1. amorphous indium gallium zinc oxide with an atomic ratio of In:Ga:Zn = 3:2:1, O atom (bonded to 2 In, 1 Ga and 1 Zn at 1.86 to 2.27 Å), pristine, quenched model 8: r2SCAN with semicore states (remark: such values missed their lab check; a learned potential made the glass; the sign means little, as η is near 1) NQCC C_Q for ¹⁷O 2.12 MHz
2. amorphous indium gallium zinc oxide with an atomic ratio of In:Ga:Zn = 2:3:1, O atom (bonded to 1 In, 2 Ga and 1 Zn at 1.89 to 2.13 Å), pristine, quenched model 5: LAK on r2SCAN geometries (remark: such values missed their lab check; a learned potential made the glass) NQCC C_Q for ¹⁷O -1.96 MHz
3. amorphous indium gallium zinc oxide with an atomic ratio of In:Ga:Zn = 2:1:3, O atom (bonded to 1 Ga and 4 Zn; 2.95 Å from the defect) at an O vacancy (charge +2; the missing O was bonded to 1 In, 1 Ga and 2 Zn; nearest metals Zn at 2.1 Å, Zn at 2.3 Å, In at 2.4 Å, Ga at 2.4 Å and Zn at 3.3 Å): LAK on r2SCAN geometries (remark: such values missed their lab check; a learned potential made the glass) NQCC C_Q for ¹⁷O 1.29 MHz
4. amorphous InGaZnO4 (cooled at 3 K/ps), O atom (bonded to 2 In, 1 Ga and 1 Zn; 2.73 Å from the defect) at an O vacancy holding two H (charge +2; as one H on metal and a hydroxyl; the missing O was bonded to 2 In and 2 Zn; nearest metals In at 2.1 Å, In at 2.1 Å, Zn at 2.2 Å, Zn at 2.5 Å and Ga at 3.4 Å): HSE06 on r2SCAN geometries (remark: such values missed their lab check; a learned potential made the glass) NQCC C_Q for ¹⁷O -3.00 MHz
5. amorphous In-Zn-O with In:Zn = 1:1, O atom (bonded to 2 In and 2 Zn; 3.32 Å from the defect) at an O vacancy (charge 0; the missing O was bonded to 2 In and 2 Zn; nearest metals Zn at 1.7 Å, In at 1.8 Å, In at 2.1 Å, Zn at 2.3 Å and Zn at 3.0 Å): HSE06 on r2SCAN geometries (remark: such values missed their lab check; a learned potential made the glass) NQCC C_Q for ¹⁷O -1.55 MHz
6. amorphous indium gallium zinc oxide with an atomic ratio of In:Ga:Zn = 2:1:2, O atom (bonded to 2 In and 2 Zn at 1.99 to 2.19 Å), pristine, quenched model 6: r2SCAN with semicore states (remark: such values missed their lab check; a learned potential made the glass) NQCC C_Q for ¹⁷O 1.63 MHz
7. amorphous In-Ga-Zn oxide (In:Ga:Zn = 3:1:1), O atom (bonded to 2 In and 2 Zn; to 2 In and 1 Zn without the defect; 2.63 Å from the defect) at an O vacancy holding one H (charge -1; as H on metal; the missing O was bonded to 2 In and 2 Zn; nearest metals Zn at 1.7 Å, In at 2.2 Å, Zn at 2.3 Å, In at 2.6 Å and Zn at 3.7 Å): HSE06 on r2SCAN geometries (remark: such values missed their lab check; a learned potential made the glass; it may ionize in a larger cell; metals trap two of the electrons, and in HSE06 such forms are almost never as stable as charge +1) NQCC C_Q for ¹⁷O 2.86 MHz
8. amorphous In-Ga-Zn oxide (In:Ga:Zn = 1:3:2), O atom (bonded to 1 In and 2 Ga; 3.16 Å from the defect) at interstitial H (charge -1; as H on metal; nearest metals In at 1.9 Å, Ga at 1.9 Å, Zn at 2.0 Å, Ga at 3.1 Å and Ga at 3.3 Å): LAK on r2SCAN geometries (remark: such values missed their lab check; a learned potential made the glass; usually not the lowest form at this charge) NQCC C_Q for ¹⁷O 5.42 MHz
9. amorphous In-Zn-O with In:Zn = 1:3, O atom (bonded to 1 In and 3 Zn at 1.95 to 2.28 Å) (the higher in coupling of 2 such), pristine, quenched model 5: r2SCAN with semicore states (remark: such values missed their lab check; a learned potential made the glass) NQCC C_Q for ¹⁷O 3.02 MHz
10. amorphous In-Zn-O with In:Zn = 2:1, O atom (bonded to 3 In and 1 Zn at 2.01 to 2.30 Å), pristine, quenched model 4: r2SCAN with semicore states (remark: such values missed their lab check; a learned potential made the glass) NQCC C_Q for ¹⁷O 3.06 MHz
11. amorphous Ga-Zn-O with Ga:Zn = 1:2, O atom (neighbours Zn at 1.89 Å (which has 4 O), Zn at 1.92 Å (4 O), Zn at 2.00 Å (4 O), Zn at 2.13 Å (3 O); 3.31 Å from the defect) at an O vacancy (charge 0; the missing O was bonded to 1 Ga and 2 Zn; nearest metals Zn at 1.6 Å, Zn at 1.6 Å, Ga at 1.6 Å, Zn at 3.3 Å and Zn at 3.4 Å): HSE06 on r2SCAN geometries (remark: such values missed their lab check; a learned potential made the glass; the sign means little, as η is near 1) NQCC C_Q for ¹⁷O -1.34 MHz, asymmetry parameter of the nuclear quadrupole interaction 0.99
12. amorphous Ga-Zn-O with Ga:Zn = 1:1, O atom (bonded to 2 Ga and 1 Zn; 3.42 Å from the defect) at an O vacancy holding one H (charge -1; as H on metal; the missing O was bonded to 1 Ga and 2 Zn; nearest metals Zn at 1.5 Å, Zn at 2.1 Å, Ga at 2.7 Å, Ga at 2.9 Å and Ga at 3.4 Å): LAK on r2SCAN geometries (remark: such values missed their lab check; a learned potential made the glass; metals trap two of the electrons) NQCC C_Q for ¹⁷O 4.52 MHz